Computed values

Task: estimate the GGA-PBE result for Ru₂Co₂PtAl₅ (space group #99) (uniaxial strain ε = +2.4% along [001]).
Answer: avg. transverse strain ε_T -0.722 %

Q: What does GGA-PBEsol give for Zr₃Si₃N₈ (space group #166) (uniaxial strain ε = +0.5% along [112̄0])?
A: The avg. transverse strain ε_T is -0.168 %.

Q: What does r2SCAN meta-GGA give for ZrTa2C3 (space group P-3m1) (+2.4% uniaxial strain along [0001])?
A: The avg. transverse strain ε_T is -0.560 %.

Task: estimate the GGA-PBEsol result for CuInO₂ (copper indium oxide) (space group #156) (uniaxial strain ε = +2% along [0001]).
Answer: avg. transverse strain ε_T -0.527 %

Task: estimate the GGA-PBEsol result for MgZn₃O₄ (space group #115) (uniaxial strain ε = +3% along [110]).
Answer: avg. transverse strain ε_T -1.289 %

Q: What does GGA-PBEsol give for Gd₂O₂Se (gadolinium oxyselenide) (space group #164) (uniaxial strain ε = -0.75% along [0001])?
A: The avg. transverse strain ε_T is 0.212 %.

Q: What does GGA-PBEsol give for 2H-aluminum phosphide (uniaxial strain ε = +3% along [112̄0])?
A: The avg. transverse strain ε_T is -0.815 %.

Q: What does GGA-PBEsol give for Li₂TaNbO₆ (space group #148) (uniaxial strain ε = +1.5% along [112̄0])?
A: The avg. transverse strain ε_T is -0.319 %.